Ti₂RhZn (space group P4/mmm) | r2SCAN | wavelength of the reflectance dip 400 nm | dip reflectance 42 %
YAuSnSeS₂ (space group Cmcm) | r2SCAN+rVV10 shifted to the HSE06 gap | zero-frequency electronic refractive index 3.23 | clamped-ion dielectric permittivity ε(∞) 10.4 | refractive index at 589 nm 4.46 | Δn(λ → ∞) 0.120 | birefringence at 589 nm 0.805 | absorption threshold for vertical transitions at α = 1 μm⁻¹ 1.79 eV
LiAlPo2 (space group I-42d) | r2SCAN+rVV10 | CBM effective mass 0.16 m_e
La₆Sn₂GeTe₃ (space group C2/m) | r2SCAN+rVV10 | worst-axis ρ0λ 163 ×10⁻¹⁶ Ω m²